{"formula": "amorphous In-Ga-O with In:Ga = 1:1", "case": "O atom (of those within 4 Å) whose 1s level changes most at an O vacancy (charge +2)", "xc": "r2SCAN with half a core hole", "remark": "such values missed their lab check; a learned potential made the glass; some sites aren't minima in HSE06; some sites include a lasting rearrangement of the glass", "shift of the O K-edge absorption centroid relative to the same atom without the defect, mean over the 3 sites bonded to 3 In [eV]": -0.15, "change in centroid energy of an atom's O K-edge absorption on introducing the defect, averaged over the 9 sites with a first coordination shell of 3 In and 1 Ga [eV]": -0.16, "shift of the O K-edge absorption centroid relative to the same atom without the defect, mean over the 3 sites bonded to 4 In [eV]": -0.14, "change in centroid energy of an atom's O K-edge absorption on introducing the defect, averaged over the 9 sites with a first coordination shell of 1 In and 2 Ga [eV]": 0.06}